Within r2SCAN+rVV10 with HSE06 band edges, trigonal MgCl₂(0001) on trigonal Ag₂BaS₂(0001) is found to have a valence band offset (film relative to the substrate) of -3.80 eV and a conduction band offset (film relative to the substrate) of 1.21 eV.
Within r2SCAN+rVV10 with HSE06 band edges, cubic SiGe(110) on trigonal Si₃N₄(101̄0) is found to have a valence band offset (film relative to the substrate) of 2.23 eV and a conduction band offset (film relative to the substrate) of -2.91 eV.
Within r2SCAN+rVV10 with HSE06 band edges, the orthorhombic RuB₂(001)/tetragonal GeO₂(110) contact (remark: this method failed a lab check: a barrier's change between two metals on one substrate) is found to have a Schottky barrier height for electrons of 0.557 eV and a Schottky barrier height for holes of 3.19 eV.
cubic Ar(110) covered by bcc Na(110) was studied in r2SCAN+rVV10, where its shortest interatomic distance across the interface equals 4.06 angstrom and its interface dipole equals 0.201 eV.